Sr4MgFe3O12 (space group Im-3m) | r2SCAN+U | net magnetic moment 0.56 μB/atom
CaAl3AmO7 (space group P21) | r2SCAN | net magnetic moment 0.50 μB/atom
CoMn5(PO4)6 (space group P1) | r2SCAN+U | net magnetic moment 0.00 μB/atom
LiCoP2O7 (space group P2_1) | r2SCAN+U | net magnetic moment 0.00 μB/atom
Ti4AuInC2 (space group P-6m2) | r2SCAN | net magnetic moment 0.06 μB/atom
RbNaUCl6 (space group P-31c) | r2SCAN+U | net magnetic moment 0.22 μB/atom
CaCu(CO3)2 (space group P-1) | r2SCAN | net magnetic moment 0.10 μB/atom
Ti4Ta2Nb5 (space group P-1) | r2SCAN | net magnetic moment 0.18 μB/atom
Co3Si (space group Pm-3m) | r2SCAN | net magnetic moment 1.11 μB/atom
Sc4Co7Ge6 (space group Im-3m) | r2SCAN | net magnetic moment 0.00 μB/atom
PuPt2 (space group Fd-3m) | r2SCAN | net magnetic moment 1.74 μB/atom
Gd6TeO12 (space group R-3) | r2SCAN | net magnetic moment 0.00 μB/atom
TlCoUSe3 (space group Cmcm) | r2SCAN+rVV10 | net magnetic moment 0.00 μB/atom
Zr2PtAl3 (space group R-3m) | r2SCAN | net magnetic moment 0.00 μB/atom
NiPdPt2 (space group R3m) | r2SCAN | net magnetic moment 0.47 μB/atom
Mg4Zr5 (space group I4/mmm) | r2SCAN | net magnetic moment 0.00 μB/atom
CsCuAmS3 (space group Cmcm) | r2SCAN+rVV10 | net magnetic moment 0.83 μB/atom
Mg3ZrCo8 (space group P3m1) | r2SCAN | net magnetic moment 1.00 μB/atom
Cu2AuF6 (space group C2/c) | r2SCAN+U | net magnetic moment 0.00 μB/atom
ZnNi3(P2O7)2 (space group P2_1/c) | r2SCAN+U | net magnetic moment 0.00 μB/atom
VRhPt4 (space group Cmc2_1) | r2SCAN | net magnetic moment 0.01 μB/atom
Cs3WCl2F6 (space group C2/m) | r2SCAN+U | net magnetic moment 0.08 μB/atom
MgNi4Au (space group F-43m) | r2SCAN | net magnetic moment 0.29 μB/atom
CrPd14Cu (space group P4/mmm) | r2SCAN | net magnetic moment 0.05 μB/atom